Simulation summary

interface of GaAs0.875Sb0.125 with In0.5Ga0.5P on a (001) GaAs substrate
functional: HSE06 + spin-orbit coupling
electron barrier from GaAs0.875Sb0.125 into In0.5Ga0.5P: 0.211 eV
hole barrier from GaAs0.875Sb0.125 into In0.5Ga0.5P: 0.672 eV
calculated energy gap of GaAs0.875Sb0.125: 1.06 eV
calculated energy gap of In0.5Ga0.5P: 1.94 eV

P6_3/mmc Be(0001) on 4H SiC(10-10)
functional: r2SCAN+rVV10 with HSE06 band edges
remark: this method failed a lab check: a barrier's change between two metals on one substrate
Schottky barrier Φ_n: 1.46 eV
Schottky barrier Φ_p: 1.68 eV

bilayer with BiTeBr on top of HfSeS
functional: r2SCAN+rVV10
interlayer binding energy: 10.9 meV/Å^2
van der Waals gap: 3.39 angstrom
interface dipole: -0.0213 eV

interface of CdTe with MgSe0.125Te0.875 on a (110) CdTe substrate
functional: HSE06 + spin-orbit coupling
electron barrier from CdTe into MgSe0.125Te0.875: 0.731 eV
hole barrier from CdTe into MgSe0.125Te0.875: 0.660 eV
calculated energy gap of CdTe: 1.27 eV
calculated energy gap of MgSe0.125Te0.875: 2.66 eV

tetragonal BiGaGe7O18 (space group #102)
functional: r2SCAN
mean atomic volume: 9.8 Å³/atom

Cmc2_1 Si2N2O(110)/P3_221 SiO2(10-10) interface
functional: r2SCAN+rVV10
shortest distance across the interface: 1.62 angstrom

interface of In0.875Ga0.125As with In0.25Al0.75As0.75Sb0.25 on a (001) In0.625Al0.375As substrate
functional: HSE06 + spin-orbit coupling
electron barrier from In0.875Ga0.125As into In0.25Al0.75As0.75Sb0.25: 1.04 eV
hole barrier from In0.875Ga0.125As into In0.25Al0.75As0.75Sb0.25: 0.130 eV
calculated energy gap of In0.875Ga0.125As: 0.362 eV
calculated energy gap of In0.25Al0.75As0.75Sb0.25: 1.53 eV

P-3m1 CaI2(0001) on Pnma SrCaGe(100)
functional: r2SCAN+rVV10 with HSE06 band edges
hole barrier from CaI2 into SrCaGe: -3.80 eV
electron barrier from SrCaGe into CaI2: -0.375 eV

P6_3/mmc Ti(10-11) on Fm-3m MgS(100), lattice match 2
functional: r2SCAN+rVV10 with HSE06 band edges
remark: this method failed a lab check: a barrier's change between two metals on one substrate
Schottky barrier Φ_n: -0.0181 eV
Schottky barrier Φ_p: 3.85 eV

monoclinic tungsten trioxide-type WO3(−101)–Re(0001) interface
functional: r2SCAN+rVV10 with HSE06 band edges
Schottky barrier Φ_n: -0.00909 eV

F-43m ZnS(110)/I4/mmm Bi2O2Se(101) interface, lattice match 2
functional: r2SCAN+rVV10
separation work: 0.376 J m⁻²
shortest distance across the interface: 1.95 angstrom
interface dipole: 1.49 eV

ZnO, partner: Pt(111), face: (1 1 0)
functional: r2SCAN
W_adh with Pt(111) (DFT, r²SCAN): 1.13 J m⁻²
r2SCAN wetting ratio with Pt(111): 0.33
r2SCAN interface energy with Pt(111): 1.73 J m⁻²

Ge/Si0.5Ge0.5 on Si0.5Ge0.5(001)
functional: HSE06 + spin-orbit coupling
electron barrier from Ge into Si0.5Ge0.5: -0.238 eV
hole barrier from Ge into Si0.5Ge0.5: 0.525 eV
calculated energy gap of Ge: 0.681 eV
calculated energy gap of Si0.5Ge0.5: 0.968 eV

Fm-3m Pt(110)/P4_2/mnm Bi2MgO6(110) interface
functional: r2SCAN+rVV10
shortest distance across the interface: 1.95 angstrom
interface dipole: -1.40 eV

I4/mmm In(101)/Fddd Ag2SO4(001) interface
functional: r2SCAN+rVV10
shortest distance across the interface: 2.45 angstrom
interface dipole: -1.01 eV

R-3m KLuS2(10-14) on Pmn2_1 Cu2ZnSiS4(010)
functional: r2SCAN+rVV10 with HSE06 band edges
hole barrier from KLuS2 into Cu2ZnSiS4: 0.0295 eV
electron barrier from Cu2ZnSiS4 into KLuS2: 0.612 eV